Formula, Space group, Functional, Calculated VBM–CBM gap [eV]
C₈H₆O₆Pb, P1̄, DFT-HSE06, 3.8
Eu₅O₁₀Se₂Br₃, C2/m, DFT-r2SCAN, 0.1
PuBaLiO₅, C2/c, DFT-HSE06, 3.1
Na2PoCl6, Pnnm, r2SCAN+rVV10, 4.0
NpHCl2, P63/mmc, DFT-HSE06, 3.5
Cr₂AgAcO₈, P3̄m1, DFT-HSE06, 3.1
Co₈O₁₆As₃, C2/m, DFT-HSE06, 0.4
Mn₂O₄H, Pmc2₁, r2SCAN+U, 1.7
IrCoHf₂Sb₂, Pm, DFT-HSE06, 1.3
Ga₃Ba₂Te₆O₁₆F₅, P4/mbm, DFT-r2SCAN, 4.0
Na₂Zn₂(C₂O₄)₃·2H₂O, P2₁/c, DFT-HSE06, 5.3
SrInB₂O₆, R3̄, DFT-HSE06, 0.0